Crystal  Space group  System  Theory  Remark  ΔHf [eV atom⁻¹]  expt.
Sn2ZrTiO6  Amm2  -  WC  doubtful: it relaxed to a cell whose proportions differ from the given one's by over 8%  -2.5  -
Ba2TiZrO6  P4/mmm  -  SevenNet-l3i5 (machine-learned potential)  -  -3.1  -
Pt2VPdGe2Si2  Pm  -  MACE-MPA-0 (machine-learned potential)  -  -0.4  -
SrTi2ZrO6  P4/mmm  -  TPSS  doubtful: it includes the strain energy of another functional's geometry  -2.9  -
VHf2NbO8  Cmm2  -  WC  doubtful: it includes the strain energy of another functional's geometry  -3.0  -
fluorite hafnium dioxide  -  -  PBE  doubtful: it includes the strain energy of another functional's geometry  -3.5  HfO2 (monoclinic, P21/c): formation enthalpy = -1145 kJ/mol
Mn3SnC  R-3m  -  LDA  doubtful: it includes the strain energy of another functional's geometry  0.0  -
SnZrTi2O8  Pmm2  -  LDA  doubtful: it includes the strain energy of another functional's geometry  -3.1  -
Al4NPAs2  R3m  -  TPSS  doubtful: it includes the strain energy of another functional's geometry  -0.5  -
Cu2PbGeSe4  I-4  -  PET-OMAD-S (machine-learned potential)  -  -0.2  -
AlGa3N2Sb2  Cm  -  MACE-MPA-0 (machine-learned potential)  -  -0.1  -
ditungsten boride  I4/mcm  -  SevenNet-l3i5 (machine-learned potential)  -  -0.3  formation enthalpy = -66.9 kJ/mol (tetragonal, 298 K)
YScGaN3  Imm2  -  MACE-MPA-0+D3(BJ) (machine-learned potential)  -  -1.3  -
PbSiP2  R3m  -  MACE-MPA-0 (machine-learned potential)  doubtful: it includes the strain energy of another functional's geometry  0.1  -
RhIrNiAl  R3m  -  PBE  -  -0.2  -
InGa2AlS6  R3  -  MACE-MPA-0 (machine-learned potential)  -  -0.6  -
SnSiC2  P3m1  -  MACE-MPA-0 (machine-learned potential)  -  0.4  -
CaCdC2O6  R-3  -  PBE  -  -1.8  -
Sn3GeO8  Pmmm  -  BLYP  doubtful: it includes the strain energy of another functional's geometry  -1.3  -
GaSc4N5  I4/m  -  PBEsol  -  -1.6  -
MgFeO2  P4/mmm  -  PBEsol  -  -1.6  -
Ge3S2Te  I4/mmm  -  LDA  -  -0.2  -
GaBP2  P-6m2  -  LDA  -  0.5  -
Li2Cl3  R-3c  -  SevenNet-l3i5 (machine-learned potential)  doubtful: it relaxed to a cell whose proportions differ from the given one's by over 8%  -1.3  -
strontium lanthanum gallate  I4mm  -  PBE  -  -2.8  -
PbZnSe2  P3m1  -  PBE  doubtful: it includes the strain energy of another functional's geometry  -0.5  -
yttrium orthoaluminate  R-3c  R-3c symmetry prior to optimization  PBE  -  -3.3  YAlO3 (perovskite, Pnma): formation enthalpy = -1813.4 kJ/mol, or -3.7589 eV/atom (298 K)
SiSb2O7  P63/m  -  MACE-MPA-0 (machine-learned potential)  -  -1.7  -
ZrTaTi2Si4  Pmmm  -  LDA  -  -0.5  -
NaLiTa2O6  R32  -  PBEsol  -  -2.7  -
EuCdZnP2  P3m1  -  r2SCAN  doubtful: it includes the strain energy of another functional's geometry  -0.8  -
HfTiZr2Se8  I-42m  -  MACE-MPA-0 (machine-learned potential)  -  -1.0  -